DFT results

Task: estimate the DFT-r2SCAN result for Pb4SSeTe2 [Cm] (remark: doubtful).
Answer: me* 0.15 m_0

Q: What does DFT-r2SCAN give for AsCdCs [P4/nmm]?
A: The me* is 0.24 m_0.

Q: What does r²SCAN+D3(BJ) give for Hf3Pt2Se10 [C2/m]?
A: The me* is 0.53 m_0.

Task: estimate the DFT-r2SCAN result for ordered In0.75Al0.125Ga0.125Sb [Amm2] (remark: doubtful: the gap is so narrow that the bands may be inverted).
Answer: me* 0.02 m_0

Task: estimate the r²SCAN+D3(BJ) result for a free-standing 2D crystal of SSe3SnZr [Pm] (layer count 2).
Answer: me* 0.62 m_0

Task: estimate the rVV10 result for a free-standing 2D crystal of NiO2 (nickel dioxide) [P63mc] (number of layers: 1).
Answer: me* 1.05 m_0

Task: estimate the r²SCAN+SOC result for Na2Pb2S3 [C2/m].
Answer: me* 0.41 m_0

Task: estimate the DFT-PBEsol result for Mg2Cd4S5Te [Cm].
Answer: me* 0.14 m_0

Task: estimate the DFT-HSE06 result for BiFO3S [P21/m].
Answer: me* 0.66 m_0

Q: What does DFT-r2SCAN give for ordered CsCl0.75Br0.25 [I4/mmm]?
A: The me* is 0.41 m_0.

Task: estimate the r²SCAN+D3(BJ) result for BiSiTe3 [R-3].
Answer: me* 0.15 m_0

Q: What does rVV10 give for a free-standing 2D crystal of ordered GeS0.5Te0.5 [Pmc21] (number of layers: 1)?
A: The me* is 0.21 m_0.

Task: estimate the rVV10 result for a sheet of TiGeTe6 [C2/m] (1 layer).
Answer: me* 0.14 m_0

Q: What does EV93 give for CdPb4S3Se2 [R3m] (remark: doubtful)?
A: The me* is 0.20 m_0.

Q: What does DFT-r2SCAN give for ordered Mg0.25Cd0.75S0.5Se0.5 [R3m]?
A: The me* is 0.15 m_0.

Q: What does PBEsol+D3 give for Al2BGaN4 [I-4]?
A: The me* is 0.45 m_0.

Q: What does DFT-r2SCAN give for HfGeO4 (hafnium germanate) [P21/c]?
A: The me* is 0.45 m_0.

Task: estimate the SCAN result for ordered W0.5Mo0.5Se0.5Te1.5 [Pmn21].
Answer: me* 0.56 m_0

Task: estimate the TASK result for Cd2ZnSeTe2 [I-4m2].
Answer: me* 0.14 m_0

Task: estimate the PBEsol+U result for AgCl6CoRb2 [P-3m1] (remark: doubtful).
Answer: me* 2.09 m_0

Q: What does r²SCAN+D3(BJ) give for Br4ClI3 [Imm2]?
A: The me* is 0.86 m_0.

Task: estimate the DFT-r2SCAN result for ordered Sc2Te1.75Se1.25 [P1] (remark: doubtful).
Answer: me* 0.44 m_0

Task: estimate the DFT-PBEsol result for Sr12SiGe3O4 [Pm] (remark: doubtful: the gap is so narrow that the bands may be inverted).
Answer: me* 0.12 m_0

Task: estimate the r²SCAN+D3(BJ) result for a free-standing 2D crystal of AtBrMg [C2/m] (number of layers: 1).
Answer: me* 0.27 m_0